DFT results

crystal & symmetry & case & method & remark & formation energy [eV] \\
\hline
Cd2S3TeZn2 & Pmm2, no. 25 & neutral Cd vacancy (VCd) (next to 2 S and 2 Te), pure-element reservoirs, 32-atom supercell & PBE+D3(BJ) & doubtful: it includes the strain energy of another functional's geometry & 1.87 \\
Ge3LaRh & Fmm2, no. 42 & neutral Ge vacancy (VGe) (4-fold site), biaxially strained by +1.2% in the (110) plane (ordered-cell indices), supercell of 25 atoms, chemical potentials of the pure elements & DFT-r2SCAN & doubtful: it includes the strain energy of another functional's geometry & 1.80 \\
lanthanum yttriate & P3m1, no. 156 & neutral Y vacancy (VY), pure-element reservoirs, 30-atom supercell & DFT-PBEsol & - & 13.29 \\
WRuIr2O8 & Cmmm & neutral O vacancy (next to 2 Ir and 1 Ru), 24-atom cell, from the pure elements & DFT-PBE & - & 3.43 \\